Q: What does PBEsol give for trigonal KTlAu2Te2 in No. 164 (remark: without LO-TO splitting)?
A: The highest-frequency Γ mode without LO–TO splitting is 129 cm⁻¹.

Task: estimate the MACE-MPA-0 (machine-learned potential) result for Ba2Sr3Ca4 in C2/m (remark: without LO-TO splitting).
Answer: highest-frequency Γ mode without LO–TO splitting 122 cm⁻¹

Task: estimate the PET-OMAD-S (machine-learned potential) result for YScAuAg in P4mm (remark: without LO-TO splitting).
Answer: highest-frequency Γ mode without LO–TO splitting 207 cm⁻¹

Q: What does PBEsol give for YIr2GaSi in P4/nmm (remark: without LO-TO splitting)?
A: The highest-frequency Γ mode without LO–TO splitting is 474 cm⁻¹.

Task: estimate the PBEsol result for tetragonal SrMgZnGe2 in No. 119 (remark: without LO-TO splitting).
Answer: highest-frequency Γ mode without LO–TO splitting 277 cm⁻¹

Q: What does PET-MAD-S 1.6 (machine-learned potential) give for cubic ordered Mg0.5Zn0.5La in No. 225 (remark: without LO-TO splitting)?
A: The highest-frequency Γ mode without LO–TO splitting is 191 cm⁻¹.

Task: estimate the PBEsol result for monoclinic Mg3La2Pd2 in No. 12 (remark: without LO-TO splitting).
Answer: highest-frequency Γ mode without LO–TO splitting 260 cm⁻¹

Task: estimate the SevenNet-l3i5+D3(BJ) (machine-learned potential) result for In3Ga3SSe5 in Cm (remark: without LO-TO splitting).
Answer: highest-frequency Γ mode without LO–TO splitting 287 cm⁻¹

Task: estimate the SevenNet-l3i5 (machine-learned potential) result for orthorhombic CdGaNO in No. 29 (remark: without LO-TO splitting).
Answer: highest-frequency Γ mode without LO–TO splitting 630 cm⁻¹

Q: What does MACE-MPA-0 (machine-learned potential) give for rhombohedral Ca3Ni7Si2 in No. 166 (remark: without LO-TO splitting)?
A: The highest-frequency Γ mode without LO–TO splitting is 354 cm⁻¹.

Task: estimate the PBEsol result for tetragonal MnFeAl in No. 129 (remark: without LO-TO splitting).
Answer: highest-frequency Γ mode without LO–TO splitting 359 cm⁻¹

Q: What does SevenNet-0 (machine-learned potential) give for tetragonal Mg4Rh3Cu in No. 139 (remark: without LO-TO splitting)?
A: The highest-frequency Γ mode without LO–TO splitting is 307 cm⁻¹.

Task: estimate the r²SCAN result for monoclinic Cr4Fe in No. 12 (remark: doubtful; without LO-TO splitting).
Answer: highest-frequency Γ mode without LO–TO splitting 318 cm⁻¹

Q: What does PET-OMAD-S (machine-learned potential) give for hexagonal MgCdZnS3 in No. 186 (remark: without LO-TO splitting)?
A: The highest-frequency Γ mode without LO–TO splitting is 393 cm⁻¹.

Task: estimate the PET-MAD-S 1.6 (machine-learned potential) result for tetragonal Nb4VIr5 in No. 123 (remark: without LO-TO splitting).
Answer: highest-frequency Γ mode without LO–TO splitting 310 cm⁻¹

Task: estimate the PBEsol result for Ag3SF2 in Immm (remark: without LO-TO splitting).
Answer: highest-frequency Γ mode without LO–TO splitting 293 cm⁻¹

Q: What does PET-MAD-S 1.6 (machine-learned potential) give for rhombohedral KMg2Cd2As3 in No. 166 (remark: without LO-TO splitting)?
A: The highest-frequency Γ mode without LO–TO splitting is 334 cm⁻¹.

Task: estimate the PET-OMat-S (machine-learned potential) result for orthorhombic HfNb2P in No. 63 (remark: without LO-TO splitting).
Answer: highest-frequency Γ mode without LO–TO splitting 385 cm⁻¹

Q: What does PET-OMat-S (machine-learned potential) give for tetragonal BPSe4 in No. 82 (remark: without LO-TO splitting)?
A: The highest-frequency Γ mode without LO–TO splitting is 582 cm⁻¹.

Q: What does PBEsol give for Ag3Cu2Al3 in P3m1 (remark: without LO-TO splitting)?
A: The highest-frequency Γ mode without LO–TO splitting is 326 cm⁻¹.

Q: What does MACE-MPA-0 (machine-learned potential) give for trigonal ZnBi2O6 in No. 162 (remark: without LO-TO splitting)?
A: The highest-frequency Γ mode without LO–TO splitting is 531 cm⁻¹.

Q: What does rVV10 give for rhombohedral CaGe2P2 in No. 166 (remark: without LO-TO splitting)?
A: The highest-frequency Γ mode without LO–TO splitting is 308 cm⁻¹.

Task: estimate the SevenNet-l3i5 (machine-learned potential) result for hexagonal ordered Cs0.5Rb0.5LaO2 in No. 187 (remark: without LO-TO splitting).
Answer: highest-frequency Γ mode without LO–TO splitting 395 cm⁻¹

Q: What does MACE-MPA-0 (machine-learned potential) give for hexagonal ordered HfSb0.25As0.5P0.25 in No. 187 (remark: without LO-TO splitting)?
A: The highest-frequency Γ mode without LO–TO splitting is 277 cm⁻¹.